Calculated properties

Q: What does r2SCAN give for Cu6AuGe2 (space group P-62m)?
A: The resistivity times mean free path along worst axis is 13.6 ×10⁻¹⁶ Ω m².